{"formula": "Na₂BiCrF₈", "sg": "Cmmm", "xc": "r2SCAN+U", "N_v at 300 K [cm⁻³]": 1.6e+21, "splitting between the top valence band and the next same-spin band [eV]": 0.00, "energy separation between the spin-up and spin-down valence-band maxima [eV]": 0.77}